Simulation summary

We ran r²SCAN+rVV10 on cubic ScCoTe in F-43m, no. 216 and found that its average electron effective mass is 1.05 m₀.
We ran r²SCAN+D4 on α-MoO3 in Pnma and found that its average electron effective mass is 1.09 m₀.